Calculations on Fe5B2Ge (I4/mcm) with DFT (r2SCAN) yield a density ρ of 7.547 g/cm³, an average nearest-neighbor distance of 2.119 angstrom, a unit-cell parameter a of 5.595 angstrom, a length of lattice vector c of 10.50 angstrom and an avg. distance from Ge to its 10 NNs of 2.456 angstrom. With DFT (r2SCAN), we obtain for InGa6PN3Sb3 (Cm) a density ρ of 6.044 g/cm³, an average nearest-neighbor distance of 2.173 angstrom, a unit-cell parameter a of 13.50 angstrom, a length of lattice vector b of 3.517 angstrom, a length of lattice vector c of 11.28 angstrom and a conventional unit-cell parameter β of 94.81 °.